Task: estimate the HSE06 with spin–orbit coupling result for the InGaSb (In content 62.5%)/InAs interface, coherently strained to (001)-oriented AlSb.
Answer: ΔE_c (InAs relative to In₀.₆₂₅Ga₀.₃₇₅Sb) -0.720 eV, ΔE_v (In₀.₆₂₅Ga₀.₃₇₅Sb relative to InAs) 0.686 eV, calculated energy gap of In₀.₆₂₅Ga₀.₃₇₅Sb 0.210 eV and calculated energy gap of InAs 0.175 eV

Q: What does HSE06 with spin–orbit coupling give for the InAs/In₀.₉₃₇₅Al₀.₀₆₂₅As₀.₅P₀.₅ interface, coherently strained to (001)-oriented InAs?
A: The ΔE_c (In₀.₉₃₇₅Al₀.₀₆₂₅As₀.₅P₀.₅ relative to InAs) is 0.302 eV, the ΔE_v (InAs relative to In₀.₉₃₇₅Al₀.₀₆₂₅As₀.₅P₀.₅) is 0.137 eV, the calculated energy gap of InAs is 0.300 eV and the calculated energy gap of In₀.₉₃₇₅Al₀.₀₆₂₅As₀.₅P₀.₅ is 0.739 eV.

Q: What does HSE06 with spin–orbit coupling give for In0.0625Ga0.9375N/Al0.1875Ga0.8125N on Al0.5Ga0.5N(0001)?
A: The ΔE_c (Al₀.₁₈₇₅Ga₀.₈₁₂₅N relative to In₀.₀₆₂₅Ga₀.₉₃₇₅N) is 0.415 eV, the calculated energy gap of In₀.₀₆₂₅Ga₀.₉₃₇₅N is 2.997 eV and the calculated energy gap of Al₀.₁₈₇₅Ga₀.₈₁₂₅N is 3.648 eV.

Q: What does HSE06 with spin–orbit coupling give for the AlAs/InGaAs (In content 12.5%) interface, coherently strained to (001)-oriented GaP₀.₅₆₂₅Sb₀.₄₃₇₅?
A: The ΔE_c (In₀.₁₂₅Ga₀.₈₇₅As relative to AlAs) is -0.334 eV, the ΔE_v (AlAs relative to In₀.₁₂₅Ga₀.₈₇₅As) is -0.565 eV, the calculated energy gap of AlAs is 1.895 eV and the calculated energy gap of In₀.₁₂₅Ga₀.₈₇₅As is 0.996 eV.

Task: estimate the HSE06 with spin–orbit coupling result for Al0.4375Ga0.5625As/Hg0.1875Zn0.5Mg0.3125S on GaAs(110) (remark: this method failed a lab check: barrier for electrons).
Answer: ΔE_c (Hg₀.₁₈₇₅Zn₀.₅Mg₀.₃₁₂₅S relative to Al₀.₄₃₇₅Ga₀.₅₆₂₅As) -0.628 eV

Task: estimate the HSE06 with spin–orbit coupling result for InAs0.4375P0.5625/InAs on GaSb(001).
Answer: ΔE_c (InAs relative to InAs₀.₄₃₇₅P₀.₅₆₂₅) -0.260 eV, ΔE_v (InAs₀.₄₃₇₅P₀.₅₆₂₅ relative to InAs) -0.122 eV, calculated energy gap of InAs₀.₄₃₇₅P₀.₅₆₂₅ 0.645 eV and calculated energy gap of InAs 0.263 eV

Q: What does HSE06 with spin–orbit coupling give for the In₀.₅₆₂₅Al₀.₄₃₇₅As₀.₇₅Sb₀.₂₅/In₀.₈₁₂₅Al₀.₀₆₂₅Ga₀.₁₂₅As interface, coherently strained to (001)-oriented InP?
A: The ΔE_c (In₀.₈₁₂₅Al₀.₀₆₂₅Ga₀.₁₂₅As relative to In₀.₅₆₂₅Al₀.₄₃₇₅As₀.₇₅Sb₀.₂₅) is -0.545 eV, the ΔE_v (In₀.₅₆₂₅Al₀.₄₃₇₅As₀.₇₅Sb₀.₂₅ relative to In₀.₈₁₂₅Al₀.₀₆₂₅Ga₀.₁₂₅As) is 0.081 eV, the calculated energy gap of In₀.₅₆₂₅Al₀.₄₃₇₅As₀.₇₅Sb₀.₂₅ is 0.986 eV and the calculated energy gap of In₀.₈₁₂₅Al₀.₀₆₂₅Ga₀.₁₂₅As is 0.522 eV.

Task: estimate the a dielectric-dependent hybrid with spin–orbit coupling result for the BaSnO₃/SrZr₀.₂₅Hf₀.₇₅O₃ interface, coherently strained to (001)-oriented BaSnO₃ (remark: this method failed a lab check: barrier for electrons).
Answer: ΔE_c (SrZr₀.₂₅Hf₀.₇₅O₃ relative to BaSnO₃) 3.225 eV

Task: estimate the HSE06 with spin–orbit coupling result for GaP/AlAs0.375P0.625 on GaP(001).
Answer: ΔE_c (AlAs₀.₃₇₅P₀.₆₂₅ relative to GaP) -0.585 eV, ΔE_v (GaP relative to AlAs₀.₃₇₅P₀.₆₂₅) 0.271 eV, calculated energy gap of GaP 2.218 eV and calculated energy gap of AlAs₀.₃₇₅P₀.₆₂₅ 1.904 eV

Task: estimate the HSE06 with spin–orbit coupling result for the InGaP (In content 62.5%)/In₀.₃₁₂₅Ga₀.₆₈₇₅As₀.₃₁₂₅P₀.₆₈₇₅ interface, coherently strained to (001)-oriented GaAs.
Answer: ΔE_c (In₀.₃₁₂₅Ga₀.₆₈₇₅As₀.₃₁₂₅P₀.₆₈₇₅ relative to In₀.₆₂₅Ga₀.₃₇₅P) 0.073 eV, ΔE_v (In₀.₆₂₅Ga₀.₃₇₅P relative to In₀.₃₁₂₅Ga₀.₆₈₇₅As₀.₃₁₂₅P₀.₆₈₇₅) -0.130 eV, calculated energy gap of In₀.₆₂₅Ga₀.₃₇₅P 1.745 eV and calculated energy gap of In₀.₃₁₂₅Ga₀.₆₈₇₅As₀.₃₁₂₅P₀.₆₈₇₅ 1.688 eV

Q: What does HSE06 with spin–orbit coupling give for the In₀.₃₁₂₅Al₀.₁₈₇₅Ga₀.₅N/InGaN (In content 12.5%) interface, coherently strained to (0001)-oriented In₀.₁₂₅Ga₀.₈₇₅N?
A: The ΔE_c (In₀.₁₂₅Ga₀.₈₇₅N relative to In₀.₃₁₂₅Al₀.₁₈₇₅Ga₀.₅N) is 0.258 eV, the calculated energy gap of In₀.₃₁₂₅Al₀.₁₈₇₅Ga₀.₅N is 2.345 eV and the calculated energy gap of In₀.₁₂₅Ga₀.₈₇₅N is 2.689 eV.

Q: What does HSE06 with spin–orbit coupling give for In0.5Al0.5As0.5625Sb0.4375/GaSb on GaSb(001)?
A: The ΔE_c (GaSb relative to In₀.₅Al₀.₅As₀.₅₆₂₅Sb₀.₄₃₇₅) is 0.089 eV, the ΔE_v (In₀.₅Al₀.₅As₀.₅₆₂₅Sb₀.₄₃₇₅ relative to GaSb) is -0.490 eV, the calculated energy gap of In₀.₅Al₀.₅As₀.₅₆₂₅Sb₀.₄₃₇₅ is 0.990 eV and the calculated energy gap of GaSb is 0.589 eV.

Q: What does a dielectric-dependent hybrid with spin–orbit coupling give for Sr0.5Pb0.5Zr0.75Ti0.25O3/BaZr0.25Hf0.75O3 on BaZr0.25Hf0.75O3(001) (remark: this method failed a lab check: barrier for electrons)?
A: The ΔE_c (BaZr₀.₂₅Hf₀.₇₅O₃ relative to Sr₀.₅Pb₀.₅Zr₀.₇₅Ti₀.₂₅O₃) is 1.008 eV.

Q: What does HSE06 with spin–orbit coupling give for the Hg₀.₃₁₂₅Zn₀.₆₈₇₅S₀.₃₇₅Te₀.₆₂₅/MgSSe (Se content 56.25%) interface, coherently strained to (001)-oriented InP?
A: The ΔE_c (MgS₀.₄₃₇₅Se₀.₅₆₂₅ relative to Hg₀.₃₁₂₅Zn₀.₆₈₇₅S₀.₃₇₅Te₀.₆₂₅) is 0.928 eV, the ΔE_v (Hg₀.₃₁₂₅Zn₀.₆₈₇₅S₀.₃₇₅Te₀.₆₂₅ relative to MgS₀.₄₃₇₅Se₀.₅₆₂₅) is 1.804 eV, the calculated energy gap of Hg₀.₃₁₂₅Zn₀.₆₈₇₅S₀.₃₇₅Te₀.₆₂₅ is 0.997 eV and the calculated energy gap of MgS₀.₄₃₇₅Se₀.₅₆₂₅ is 3.729 eV.

Task: estimate the a dielectric-dependent hybrid with spin–orbit coupling result for the Ba₀.₅Pb₀.₅Hf₀.₇₅Sn₀.₂₅O₃/SrHfO₃ interface, coherently strained to (001)-oriented BaSnO₃ (remark: this method failed a lab check: barrier for electrons).
Answer: ΔE_c (SrHfO₃ relative to Ba₀.₅Pb₀.₅Hf₀.₇₅Sn₀.₂₅O₃) 1.300 eV

Task: estimate the a dielectric-dependent hybrid with spin–orbit coupling result for KTaO3/SrZr0.75Ge0.25O3 on SrZr0.75Ge0.25O3(001) (remark: this method failed a lab check: barrier for electrons).
Answer: ΔE_c (SrZr₀.₇₅Ge₀.₂₅O₃ relative to KTaO₃) 2.170 eV